Within r2SCAN on HSE06 geometries, a Si-on-C antisite in 4H-carborundum (4H polytype, charge +1, spin 1/2, on the quasi-cubic site of C, about C1 symmetry, nucleus: C with 4 Si at 1.87 to 1.91 Å, 3.11 Å from the atom with the most spin, mean of 2 alike) (remark: in a test radical the isotropic part was over 25% off the all-electron value) is found to have an isotropic HFCC for ¹³C of 23.3 MHz and a dipolar ¹³C hyperfine coupling constant T (A∥ = a<sub>iso</sub> + 2T) of 11.8 MHz.

A substitutional Al impurity in cubic diamond (carbon) (charge 0, spin 1/2, about C3v symmetry, nucleus: C with 3 C at 1.49 to 1.50 Å and 1 Al at 1.84 Å, with the most spin) was studied in HSE06, where its isotropic HFCC for ¹³C equals 44.9 MHz, its dipolar ¹³C hyperfine coupling constant T (A∥ = a<sub>iso</sub> + 2T) equals 43.1 MHz, its local spin population from Voronoi analysis equals 0.346 electrons, its PAW-sphere s spin population of the atom equals 0.014 electrons and its p-orbital spin population in the atom's PAW sphere equals 0.232 electrons.